First-principles data

compound  space group  system  method  remark  result
solid Pr(diglyme)(hfac)3  -  molecular crystal, space group P21/c, 4 formula units per primitive cell, an ordered model of a disordered crystal  rev-vdW-DF2  this method missed its lab check on differences between like compounds; this functional's sublimation energies depend on the pseudopotentials  electronic sublimation energy (no vibrational corrections) 156.7 kJ mol⁻¹; estimated sublimation enthalpy ΔH_sub at 298 K (static ΔE_sub − 2RT) 151.8 kJ mol⁻¹; cohesive energy of the crystal relative to unrelaxed molecules 173.6 kJ mol⁻¹; molecular relaxation energy (gas-phase minimum minus isolated molecule at its crystal geometry) -16.9 kJ mol⁻¹
free-standing (001) slab of polar orthorhombic (Pca21) HfO2 with 2 cation layers  -  top and bottom surfaces each with 2 adsorbed H2O per 26 Å² cell, polar direction c  r2SCAN+rVV10  not checked against measurements; it may have no barrier to the lower form; only metastable  mean bond distance from O to its 3 nearest-neighbor cations at the surface the polarization points away from 2.09 Å; average Bader charge of O bonded to 3 cations at the negative polar face -1.29 e; mean distance from OH to its 2 neighboring cations at the surface with negative polarization charge 2.21 Å; mean q_Bader of OH bound to 2 cations (P− surface) -0.68 e
amorphous Al2O3 film on amorphous InGaZnO4  -  In atom (bonded to 5 O at 2.07 to 2.19 Å; 2.7 Å from the defect's centre; 6.1 Å into the amorphous InGaZnO4 from the interface) at an O vacancy with added 2 H (charge +4; 6.3 Å into the amorphous InGaZnO4 from the interface) in a stack  HSE06 ΔSCF  atoms' shifts narrowly missed their lab check; one small model of the interface; includes a wider rearrangement of the stack; an unsure alignment; the passivant doesn't stay bonded at the defect  In 3d core-level shift with respect to the mean binding energy in the interior of a-InGaZnO4 without the defect 0.79 eV
the aqueous cleavage of the Si-O bond of Si(OH)3-OC(O)CH3 (a cluster model of deposited SiO2) by HF  -  3 further explicit waters, etchant at 1 mol/L, associative path  r2SCAN-D4/SMD//B3LYP-D4  this method missed its lab check; the change with temperature is unreliable  base-10 logarithm of the per-bond Eyring rate in s⁻¹ at 80 °C and an etchant concentration of 1 mol L⁻¹ 6.7
amorphous In-Ga-Zn oxide (In:Ga:Zn = 2:1:2)  -  Zn atom (bonded to 3 O; to 4 O without the defect; 1.54 Å from the defect) at an O vacancy with one H 2.2 Å away (charge -1; as H on metal; the missing O was bonded to 1 In and 3 Zn; the metals nearest to the vacant site are Zn at 1.5 Å, In at 1.9 Å, Zn at 2.4 Å, Zn at 2.5 Å and Zn at 3.7 Å)  LAK on r2SCAN geometries  such values missed their lab check; a learned potential made the glass; metals trap two of the electrons, and in HSE06 such forms are almost never as stable as charge +1  ⁶⁷Zn quadrupole coupling C_Q (eQV_zz/h) 12.6 MHz
the reaction HCl* → Cl* + H* on Si-terminated MnP-type RhSi(011) (axes b < a < c) precovered with 8.8 Cl per nm²  -  1.58 nm² cell  harmonic transition-state theory on rev-vdW-DF2  this method missed its lab check on clean surfaces' barriers; the saddle has no imaginary mode on a rigid slab; any barrier to entering the layer is left out  log₁₀ of the reaction probability per gas-surface collision at 300 °C, without blocking by the layer -5.4
isolated W adatom at the A step of stepped Cu(111) (square microfacet)  -  -  transition-state theory on PBEsol with r2SCAN+rVV10's prefactor  the same calculation in r2SCAN+rVV10 missed its lab check on barriers; the adatom is metastable, as it's lower once it enters or rearranges the surface  jump rate per path parallel to the step at its foot, 25 °C 69000 s⁻¹; jump rate per path parallel to the step at its foot, 100 °C 2.2e+06 s⁻¹; jump rate per path parallel to the step at its foot, 250 °C 1.2e+08 s⁻¹; jump rate per path parallel to the step at its foot, 400 °C 1.1e+09 s⁻¹
gas-phase SnHCl + AlH3 ligand-exchange product complex before dissociation into SnH2 and AlH2Cl  -  singlet spin state  ωB97M-V//ωB97X-D3(BJ)  not checked against measurements  enthalpy relative to the separated reactants at 298 K -168.5 kJ mol⁻¹
clean Co(0001)  -  band of the Co-S stretch of S bonded to C and three Co (mixed with the motion of the slab's own bonds; the lower in wavenumber of 2 such; one mode per cell) at the reacting site after the step EtSH → SEt* + H* (EtSH dissociates at a bond to H), cell area 0.8 nm²  r2SCAN+rVV10  such values missed their lab check in r2SCAN+rVV10; the product may have lower forms  ν̃_harm 327 cm-1; harmonic frequency with H replaced by D 320 cm-1
β-Ga2O3  C2/m  Li_{Ga}-Be_{Ga}, charge 0, spin 1/2, on the Ga site with 4 O at a mean 1.84 Å and the Ga site with 4 O at a mean 1.84 Å, about C1 symmetry, nucleus: Be with 3 O at 1.61 to 1.65 Å, part of the defect, 3.09 Å from the atom with the most spin  DD-PBE0 on HSE06 geometries  -  isotropic hyperfine coupling constant for ⁹Be 1.88 MHz; ⁹Be dipolar HFC constant A_dip (A∥ = A_iso + 2A_dip) -0.70 MHz; quadrupole interaction constant eQV_zz/h for ⁹Be 1.70 MHz; atomic spin population (Voronoi partitioning) -0.003 electrons
bare W(110)  -  surface W atom (bonded to 10 W, and to O and C of the adsorbate; level with the adsorbate-free surface's top heavy atom; one of 2 alike) beside intact adsorbed CoCp(CO)2, coverage 0.88 per nm²  r2SCAN+rVV10  at best metastable, as a reacted form is lower  d_min(W–W) 2.70 Å; longest W–W bond 3.21 Å; tungsten–oxygen bond distance to the adsorbate 2.15 Å; tungsten–carbon bond distance to the adsorbate 2.19 Å
rutile GeO2  -  v_{O}-Sb_{Ge}, in the q = +1 charge state  r²SCAN  the vacancy's electrons may be shared out unevenly  net atomic charge from Bader analysis for one O atom 2.2 Å from the center of the defect -1.28 e; average Bader charge of 2 O atoms 2.3 Å from the defect center -1.29 e; net atomic charge from Bader analysis for one Ge atom 2.3 Å from the center of the defect 2.40 e; net atomic charge from Bader analysis for one O atom 2.4 Å from the center of the defect -1.28 e; net atomic charge from Bader analysis for one Ge atom 2.6 Å from the center of the defect 2.47 e; average Bader charge of 2 O atoms 2.7 Å from the defect center -1.28 e
Cu3Al  Pmmn  free-standing 0.76 nm diameter [100] nanowire, with the a axis shorter than b, 16 atoms per repeat, as Al4Cu12  r²SCAN  not checked against measurements  per-atom excess energy E_exc vs. bulk (0 K) 0.707 eV/atom; excess energy per unit nominal surface area at 0 K 1.80 J/m²
[Sn(C3H2O4)(OH)3(H2O)]⁻ in aqueous solution  -  distorted octahedral, singlet, ligand bound by 2 carboxyl O; ligand, in any protonation state: malonate  B3LYP-D4/C-PCM with no outer waters  -  shortest distance from Sn to a coordinated carboxyl O atom 2.109 Å; maximum Sn–O(carboxyl) bond distance 2.121 Å; shortest tin–hydroxide bond length 2.020 Å; longest Sn–OH bond 2.029 Å; Sn–O(H2O) bond length 2.314 Å
beryllium-doped tetragonal Hf0.5Zr0.5O2 (space group P42/nmc) with Be on 3.12% of its cation sites and compensating vacancies on 1.56% of its O sites  -  coherent with the (111) plane of the polar phase at +2% biaxial strain, in its own most stable orientation, one SQS supercell (Zr16Hf15BeO63)  GGA-PBEsol  the same calculation in r2SCAN+rVV10 missed its lab check; the tetragonal cell is distorted, and is tetragonal only on average  total energy relative to the ferroelectric orthorhombic (Pca2_1) film -8.4 meV per formula unit
α-GaN  -  Fe_{Ga}-As_{N}, charge -1, spin 2, about C1 symmetry, nucleus: Ga with 4 N at 1.90 to 1.96 Å, 3.27 Å from the atom with the most spin  DD-PBE0 on HSE06 geometries  -  nuclear quadrupole coupling constant (NQCC) of gallium-69 -16.6 MHz; atomic spin population (Voronoi partitioning) 0.006 electrons
bixbyite-phase Y2O3(111) after hydroxylation, with 3.1 OH/nm² in bridging positions  -  S atom (in CH3O3S; bonded to 3 O and C) of the adsorbed product of the step OH* + MeSO3H → O3SMe* + H2O, coverage 0.52 × 10¹⁴ cm⁻²  r2SCAN ΔSCF on r2SCAN+rVV10 geometries  not checked against measurements; the product may have lower forms  S 2p3/2 core-electron binding energy shift (ΔCEBE) from S attached to 3 O and one C in gaseous MsOH -1.66 eV; initial-state part of the S 2p3/2 shift (relative to S bonded to 3 O and C in gaseous MeSO3H) -0.36 eV; final-state (screening) part of the S 2p3/2 shift (relative to S bonded to 3 O and C in gaseous MeSO3H) -1.30 eV
bare Rh(111)  -  band of the symmetric C-H stretch of CH3 bonded to In (2 modes per cell) at the reacting site after the step InMe3 → InMe2* + Me*, 1.0 nm² cell  rev-vdW-DF2  the product may have lower forms  average interatomic distance in the bonds that stretch 1.100 Å
Ir(111)-(2×2) with 0.25 ML of O in fcc sites  -  surface Ir atom (bonded to O and 9 Ir, and to C of the adsorbate; 1.0 Å below the adsorbate-free surface's top heavy atom) beside the adsorbed product of the step Ru(EtCp)2 → Ru(EtCp)* + EtCp*, coverage 0.98 × 10¹⁴ cm⁻²  PBEsol ΔSCF on r2SCAN+rVV10 geometries  its lab check passed, but had no case like this; the product may have lower forms  binding energy of the Ir 4f7/2 photoemission line (zero at the Fermi level, calibrated using one measured line) 60.75 eV; Ir 4f7/2 binding energy shift relative to the substrate peak -0.06 eV
bare (110) face of In0.5Ga0.5As  -  surface Ga atom (bonded to 2 As, and to 2 F of the adsorbate; 0.2 Å below the adsorbate-free surface's top heavy atom) beside reacted ClF3 (split into Cl (on As and In), F (on Ga), F (on In) and F (on Ga and In)), coverage 0.69 × 10¹⁴ cm⁻²  r2SCAN+rVV10  the alloy is an ordered stand-in; other products may be lower  minimum Ga–As bond length 2.39 Å; largest bond length d(Ga–As) 2.45 Å; minimum substrate–adsorbate bond length d(Ga–F) 1.79 Å; largest Ga(surface)–F(adsorbate) bond distance 1.90 Å
6L WS2 (AbA/BcB/CaC/AbA/CaC/AbA)  -  stacking sequence read from the bottom up, capital letters denote anions  optB86b-vdW  not checked against measurements  V_2 − V_1 (mean electrostatic potential at each layer's atoms, layers numbered from the bottom) -49.6 mV; V_3 − V_2 (mean electrostatic potential at each layer's atoms, layers numbered from the bottom) -57.5 mV; V_4 − V_3 (mean electrostatic potential at each layer's atoms, layers numbered from the bottom) -56.9 mV; V_5 − V_4 (mean electrostatic potential at each layer's atoms, layers numbered from the bottom) 56.3 mV; V_6 − V_5 (mean electrostatic potential at each layer's atoms, layers numbered from the bottom) -63.9 mV
m-ZrO2  -  v_{O}-La_{Zr}, charge -2, spin 1/2, on the O site with 3 Zr at a mean 2.09 Å, about C1 symmetry, nucleus: Zr with 6 O at 2.16 to 2.46 Å, with the most spin  PBEsol on HSE06 geometries  hardly checked against measurements for such a metal; much of the isotropic part may be the PAW potential's error; the isotropic part is numerically unsure by about 3 MHz; the orbital term is left out, and may be large; the isotropic part lacks core polarization  isotropic hyperfine parameter a for zirconium-91 -34.2 MHz
InGaZnO4 glass  -  reaction Zn-O + HBr → Zn-Br + H-O of one molecule with one Zn-O bond, for one 2.01 Å bond taken as typical, with O (coordinated to 2 Zn and 2 In, at 107°, 118° and 127° to the bond) displaced from the attacked Zn (4-fold coordinated by O)  r2SCAN+rVV10  this method missed its lab check on reaction energies; a learned potential made the glass; other bonds change too; the search is unsure in glasses with a metal; the molecule falls apart with no barrier  energy change on reaction, starting from the free gas and the gas-free glass (negative when favoured) 0.99 eV
MoP  P-6m2  N bound to the Mo vacancy, N adjacent to 3 P and 1 Mo, including the cost of creating the Mo vacancy, relative to gas-phase N2 and pure molybdenum  r2SCAN+rVV10 on rescaled r2SCAN geometries  not checked against measurements  solution energy E_sol excluding zero-point energy 3.87 eV; energy of solution corrected for zero-point vibrations using r2SCAN frequencies 3.89 eV
bixbyite In2O3  -  O_{i}-Ga_{In}, charge +1, C1 symmetry, local vibrational mode: the only one, mainly a stretch of O-O  r²SCAN  its lab check passed, but had no case like this  isotopic shift in harmonic frequency when the defect's ¹⁶O is replaced by ¹⁸O -30.4 cm-1; harmonic ¹⁶O → ¹⁸O isotope shift for an O atom 1.35 Å from the defect O atom -28.7 cm-1
gas-phase proton-transfer reaction Mo(OH)2Cl3 + H2O → Mo(OH)3Cl2 + HCl  -  -  transition-state theory with Eckart tunneling on r2SCAN-D4//ωB97X-D3(BJ)  the same calculation in ωB97M-V missed its lab check on rates  log10 of the bimolecular rate constant in cm³/(molecule·s) at 100 °C (high-pressure limit) -14.2; log10 of the bimolecular rate constant in cm³/(molecule·s) at 200 °C (high-pressure limit) -14.2; log10 of the bimolecular rate constant in cm³/(molecule·s) at 300 °C (high-pressure limit) -14.1; log10 of the bimolecular rate constant in cm³/(molecule·s) at 400 °C (high-pressure limit) -14.0
clean Au(111)  -  ordered monolayer of the amine C18H39N (R-NH2 → RNH2*, R = octadecyl), areal density 5.49 nm⁻², 2-molecule supercell  rev-vdW-DF2  this kind of calculation missed its lab check; such changes were mostly too negative; without the herringbone reconstruction; not every molecule is bonded to the surface  ΔΦ -2.17 eV
amorphous In-Zn oxide (In:Zn = 2:1)  -  In atom (bonded to 5 O; 3.21 Å from the defect) at an O vacancy holding two H (charge +2; as one H on metal and a hydroxyl; the missing O was bonded to 3 In and 1 Zn; nearest metals In at 2.1 Å, In at 2.1 Å, In at 2.6 Å, Zn at 2.9 Å and In at 3.2 Å)  LAK on r2SCAN geometries  such values missed their lab check, which had only other elements; a learned potential made the glass  quadrupole coupling constant C_Q of ¹¹⁵In 224 MHz
centrosymmetric orthorhombic (Pbcn) HfO2 with Mg dopants on 3.12% and Mo dopants on 3.12% of the metal sites  -  fully relaxed, single Hf30MgMoO64 SQS  HSE06 on r2SCAN+rVV10 geometries  not checked against measurements  theoretical E_g (counting any defect levels) 3.5 eV
SiH3CH3* → CH3* + SiH3* on Si-terminated NiSi2(111) with 1.7 PF3 nm⁻² preadsorbed  -  surface cell area 1.15 nm²  rev-vdW-DF2  this method missed its lab check on clean surfaces' barriers; it binds differently on the clean surface  E_TS(covered) − E_TS(clean), both relative to the gas phase -0.08 eV
clean Mo(110)  -  C atom (bonded to 3 H and O; one of 4 alike) of intact adsorbed Ti(OMe)4, coverage 0.89 × 10¹⁴ cm⁻²  PBEsol ΔSCF on r2SCAN+rVV10 geometries  not checked against measurements  core-level C 1s binding-energy shift (relative to C bonded to 3 H and O in gaseous Ti(OMe)4, after adding the adsorbate-free surface's work function) -1.02 eV
extra oxygen atom in an interstitial position near the boundary between Al2O3 (amorphous) and In2O3(001) (bixbyite)  -  7.5 Å into the bixbyite In2O3 from interface 1, bonded to 1 In + 2 O at charge +2, bonded to 4 In at charge -2  TASK  one site in one model; shallow levels aren't counted; the defect moves or rebonds away from this site; its depth differs with its charge  energetically favored charge state for a Fermi energy at the top of the bixbyite In2O3 valence band 1 e; stable charge state with the Fermi level at the conduction band minimum of bixbyite In2O3 -2 e